Computed values

## a-SiO₂ terminated by OH at an areal density of 4.1 nm⁻², band of the O-H stretch of hydrogen-bonded OH bonded to Ru and Si (one mode per cell) at the reacting site before the step O-H* + O-Ru(EtCp)* → (O)2Ru* + EtCpH (earlier: Ru(EtCp)(dmpd) binds at O-H and loses dmpd as Hdmpd; dmpd = 2,4-dimethylpentadienyl), supercell cross-section 1.5 nm²
rev-vdW-DF2 results
remark: not checked against measurements; one small patch, and a learned potential made the glass
out-of-plane IR intensity per cell: 70 km/mol

## clean (2 × 1) Si(001) surface, band of the antisymmetric stretch of H bonded to Si and Sn (one mode per cell) at the reacting site after the step SnH4(g) → SnH3* + H* (at neighbouring atoms of two dimers in one row (bare Si and bare Ge)), supercell cross-section 2.4 nm²
rev-vdW-DF2 results
remark: not checked against measurements; the product may have lower forms
out-of-plane IR intensity per cell: 76 km/mol

## β-Si3N4(0001) with 6.0 NH2 and 6.0 NH per nm², band of the bend of CH bonded to two C (mixed with the C-C stretch of CH bonded to two C; the 2nd highest in wavenumber of 9 such; one mode per cell) at the reacting site after the step N-H* + SiPh(OMe)3 → N-SiPh(OMe)2* + MeOH, 1.5 nm² cell
r2SCAN+rVV10 results
remark: not checked against measurements; the product may have lower forms
out-of-plane IR intensity per cell: 0.6 km/mol

## uncovered (0001) face of ruthenium, band of the antisymmetric deformation of CH3 bonded to N (mixed with the umbrella of CH3 bonded to N; the higher in wavenumber of 2 such; 2 modes per cell) at the reacting site before the step NMe2* → NMe* + CH3* (earlier: NMe2 is adsorbed alone), supercell cross-section 1.0 nm²
rev-vdW-DF2 results
remark: not checked against measurements
out-of-plane IR intensity per cell: 3.1 km/mol

## amorphous InGaZnO4 with 6.9 OH per nm², band of the Si-H stretch of SiH2 bonded to N and O (the lower in wavenumber of 2 such; one mode per cell) at the reacting site before the step O-SiH2(NEt2)* + H2O → O-SiH2(OH)* + HNEt2 (earlier: SiH2(NEt2)2 binds at O-H and loses NEt2 as HNEt2), 1.2 nm² cell
rev-vdW-DF2 results
remark: not checked against measurements; one small patch, and a learned potential made the glass
out-of-plane IR intensity per cell: 40 km/mol